1. NbV₄Ge [Cmmm]: BLYP DOS within ~0.4 eV of E_F 1.028 states/eV per atom
2. ZrTiAu8 [P4/m]: DFT (PBEsol) mean atomic volume 17.0 Å3/atom
3. ZrTiMn4 [F-43m]: DFT (PBEsol) compression modulus 211 GPa
4. calcium magnesium oxide (CaMgO₂) [P4/nmm]: MACE-MPA-0 (machine-learned potential) E_f -2.74 eV atom⁻¹